DFT results

clean TiC(100) versus amorphous SiO2 with a surface OH density of 4.1 per nm², initial uptake of bis(cyclopentadienyl)ruthenium with no inhibitor, precursor supplied at 10 Pa by transition-state theory on rev-vdW-DF2//r2SCAN+rVV10 (no better than guessing on published processes) (remark: this method missed its lab check on sticking probabilities; first steps on ideal surfaces, not a film's selectivity; one patch of a glass that a learned potential made; the slab has a lower form; this approach missed its lab check on selectivity) → log10 of the uptake rate on TiC(100) over that on SiO2 (150 °C) 10.3, log10 of the uptake rate on TiC(100) over that on SiO2 (250 °C) 7.5, log10 of the uptake rate on TiC(100) over that on SiO2 (350 °C) 4.9